{"formula": "CdMgSSe", "sg": "Pmm2, No. 25", "case": "biaxial ε∥ = -0.8%, (010) plane", "xc": "PET-MAD-S 1.6+D3(BJ) (machine-learned potential)", "mean κ_lat (T = 300 K) [W m⁻¹ K⁻¹]": 8.889, "directionally averaged lattice thermal conductivity at room temperature without isotope scattering [W m⁻¹ K⁻¹]": 9.231}
{"formula": "TiSiO4", "sg": "Cmmm", "case": "+4.5% shear strain between [010] and [001]", "xc": "PET-MAD-S 1.6 (machine-learned potential)", "mean κ_lat (T = 300 K) [W m⁻¹ K⁻¹]": 21.20, "directionally averaged lattice thermal conductivity at room temperature without isotope scattering [W m⁻¹ K⁻¹]": 21.36}
{"formula": "AlSb (aluminum antimonide)", "sg": "F-43m, No. 216", "measured": "thermal conductivity 0.57 W/(cm K) (cubic, 300 K)", "xc": "PBEsol", "mean κ_lat (T = 300 K) [W m⁻¹ K⁻¹]": 41.41, "directionally averaged lattice thermal conductivity at room temperature without isotope scattering [W m⁻¹ K⁻¹]": 42.34}
{"formula": "AlO4ScZn", "sg": "R3m, No. 160", "case": "ε_[0001] = -3.6%, uniaxial", "xc": "PET-OMat-S (machine-learned potential)", "mean κ_lat (T = 300 K) [W m⁻¹ K⁻¹]": 9.680, "phonon thermal conductivity perpendicular to the c-axis at room temperature [W m⁻¹ K⁻¹]": 12.18, "phonon thermal conductivity along the c-axis at room temperature [W m⁻¹ K⁻¹]": 4.683, "directionally averaged lattice thermal conductivity at room temperature without isotope scattering [W m⁻¹ K⁻¹]": 9.841}